DFT results

An inhibitor layer of (dimethylamino)dimethyl(3,3,3-trifluoropropyl)silane (bound by SiMe2(C2H4CF3)(NMe2) + H* → SiC5H10F3* + C2H7N) on amorphous HfO<sub>2</sub> surface bearing 6.7 OH groups per nm² (1.19 nm² cell) was studied in r2SCAN+rVV10 (remark: this method missed its lab check on layers' densities and losses; one patch of a glass that a learned potential made), where its saturation density of molecules, until sites are exhausted or further molecules bind over 0.5 eV more weakly than the first equals 1.7 molecules per nm².
An inhibitor layer of isopropanol (bound by iPrOH → C3H7O* + ½ H2) on pristine Cu(111) (1.48 nm² cell) was studied in r2SCAN+rVV10 (remark: this method missed its lab check on layers' densities and losses), where its saturation density of molecules, until sites are exhausted or further molecules bind over 0.5 eV more weakly than the first equals 3.4 molecules per nm².
An inhibitor layer of trimethoxy(propyl)silane (bound by Si(nPr)(OMe)3 + H* → SiC5H13O2* + CH4O) on amorphous TiO2 with 4.1 OH per nm² (1.46 nm² cell) was studied in optB88-vdW//r2SCAN+rVV10 (remark: r2SCAN+rVV10 missed its lab check on layers' densities and losses; one patch of a glass that a learned potential made; sensitive to the site), where its saturation density of molecules, until sites are exhausted or further molecules bind over 0.9 eV more weakly than the first equals 2.7 molecules per nm².
Within optB88-vdW//r2SCAN+rVV10, an inhibitor layer of butanethiol (bound by BuSH + OH* → C4H9S* + H2O) on GaN(0001) slab in which three of every four top gallium atoms carry OH and the fourth carries H<sub>2</sub>O (1.05 nm² cell) (remark: r2SCAN+rVV10 missed its lab check on layers' densities and losses; another form might fill its gaps; the slab has a lower form; this layer may not form) is found to have a saturation density of molecules, until sites are exhausted or further molecules bind over 0.6 eV more weakly than the first of 2.9 molecules per nm².
Within optB88-vdW//r2SCAN+rVV10, an inhibitor layer of pyridine (bound by pyridine → pyridine*) on model Ru native oxide: disordered RuO<sub>2</sub> overlayer on Ru(0001), 3.8 OH per nm² (1.57 nm² cell) (remark: r2SCAN+rVV10 missed its lab check on layers' densities and losses; its electronic state is in doubt; one more molecule would fit; one patch of a glass that a learned potential made) is found to have a saturation density of molecules, until sites are exhausted or further molecules bind over 0.5 eV more weakly than the first of 1.9 molecules per nm².
Within HSE06-D3(BJ)//r2SCAN+rVV10, an inhibitor layer of bis(dimethylamino)dimethylsilane (bound by SiMe2(NMe2)2 + H* → SiC4H12N* + C2H7N) on wz-CoO(0001) with 5.7 bridging OH nm⁻², as a model of the native oxide on cobalt (1.40 nm² cell) (remark: r2SCAN+rVV10 missed its lab check on layers' densities and losses; this form may be reached only by further steps) is found to have a saturation density of molecules, until sites are exhausted or further molecules bind over 0.5 eV more weakly than the first of 2.8 molecules per nm².
An inhibitor layer of 3-hexyne (bound by hexyne + H* → C6H11*) on TiN(111) + 1 ML O (next-layer N sites) + 1/3 ML H (on O) (1.62 nm² cell) was studied in RPBE//r2SCAN+rVV10 (remark: r2SCAN+rVV10 missed its lab check on layers' densities and losses), where its saturation density of molecules, until sites are exhausted or further molecules bind over 0.5 eV more weakly than the first equals 2.5 molecules per nm².
Within rev-vdW-DF2//r2SCAN+rVV10, an inhibitor layer of octylphosphonic acid (bound by OctPO3H2 + NH2* → PC8H18O3* + NH3) on a-Si<sub>3</sub>N<sub>4</sub> slab terminated by NH<sub>2</sub> (4.3 nm⁻²) and NH (4.3 nm⁻²) (1.16 nm² cell) (remark: r2SCAN+rVV10 missed its lab check on layers' densities and losses; one patch of a glass that a learned potential made; the slab has a lower form) is found to have a saturation density of molecules, until sites are exhausted or further molecules bind over 0.9 eV more weakly than the first of 4.3 molecules per nm².
An inhibitor layer of butanethiol (bound by BuSH → C4H9S* + ½ H2) on W(110) with a (2×1) array of threefold-coordinated O adatoms at a coverage of 0.5 ML (1.70 nm² cell) was studied in optB88-vdW//r2SCAN+rVV10 (remark: r2SCAN+rVV10 missed its lab check on layers' densities and losses), where its saturation density of molecules, until sites are exhausted or further molecules bind over 1.3 eV more weakly than the first equals 5.3 molecules per nm².
An inhibitor layer of octylphosphonic acid (bound by OctPO3H2 → PC8H18O3* + ½ H2) on pristine Ru(0001) (1.57 nm² cell) was studied in rev-vdW-DF2//r2SCAN+rVV10 (remark: r2SCAN+rVV10 missed its lab check on layers' densities and losses), where its saturation density of molecules, until sites are exhausted or further molecules bind over 2.0 eV more weakly than the first equals 5.7 molecules per nm².
An inhibitor layer of hexanethiol (bound by HexSH → C6H13S* + ½ H2) on bare Mo(110) (1.54 nm² cell) was studied in r2SCAN+rVV10 (remark: this method missed its lab check on layers' densities and losses), where its saturation density of molecules, until sites are exhausted or further molecules bind over 2.0 eV more weakly than the first equals 5.9 molecules per nm².